Simulation summary

- isolated neutral Pt–Au diatomic system, lowest electronic state found, classical scattering by the repulsive part of the potential, by centre-of-mass energy: scalar-relativistic r²SCAN (remark: not checked against measurements) diffusion cross section at 100 eV 5.76 Å², diffusion cross section at 300 eV 3.86 Å², diffusion cross section at 1000 eV 2.31 Å², diffusion cross section at 3000 eV 1.35 Å²
- an isolated pair of neutral S and Br atoms, lowest electronic state found, classical scattering by the repulsive part of the potential, by centre-of-mass energy: scalar-relativistic PBE0 (remark: not checked against measurements) diffusion cross section at 100 eV 3.81 Å², diffusion cross section at 300 eV 2.22 Å², diffusion cross section at 1000 eV 1.08 Å², diffusion cross section at 3000 eV 0.512 Å²
- isolated neutral Ni–I diatomic system, lowest electronic state found, classical scattering by the repulsive part of the potential, by centre-of-mass energy: scalar-relativistic LDA (remark: not checked against measurements) diffusion cross section at 100 eV 4.24 Å², diffusion cross section at 300 eV 2.76 Å², diffusion cross section at 1000 eV 1.54 Å², diffusion cross section at 3000 eV 0.815 Å²
- an isolated pair of neutral Be and Tc atoms, lowest electronic state found, classical scattering by the repulsive part of the potential, by centre-of-mass energy: scalar-relativistic MP2 (remark: not checked against measurements) diffusion cross section at 100 eV 2.17 Å², diffusion cross section at 300 eV 1.19 Å², diffusion cross section at 1000 eV 0.533 Å², diffusion cross section at 3000 eV 0.220 Å²
- isolated neutral Kr–Cd diatomic system, lowest electronic state found, classical scattering by the repulsive part of the potential, by centre-of-mass energy: scalar-relativistic Hartree-Fock (remark: not checked against measurements) diffusion cross section at 100 eV 4.99 Å², diffusion cross section at 300 eV 3.11 Å², diffusion cross section at 1000 eV 1.75 Å², diffusion cross section at 3000 eV 0.909 Å²
- isolated neutral V–Sb diatomic system, lowest electronic state found, classical scattering by the repulsive part of the potential, by centre-of-mass energy: scalar-relativistic MP2 (remark: not checked against measurements) diffusion cross section at 100 eV 4.60 Å², diffusion cross section at 300 eV 2.81 Å², diffusion cross section at 1000 eV 1.45 Å², diffusion cross section at 3000 eV 0.755 Å²
- isolated neutral H–Sb diatomic system, lowest electronic state found, classical scattering by the repulsive part of the potential, by centre-of-mass energy: scalar-relativistic CCSD(T) (remark: not checked against measurements) diffusion cross section at 100 eV 1.18 Å², diffusion cross section at 300 eV 0.550 Å², diffusion cross section at 1000 eV 0.204 Å², diffusion cross section at 3000 eV 0.0654 Å²
- isolated neutral Al–W diatomic system, lowest electronic state found, classical scattering by the repulsive part of the potential, by centre-of-mass energy: scalar-relativistic LDA (remark: not checked against measurements) diffusion cross section at 100 eV 3.84 Å², diffusion cross section at 300 eV 2.33 Å², diffusion cross section at 1000 eV 1.20 Å², diffusion cross section at 3000 eV 0.608 Å²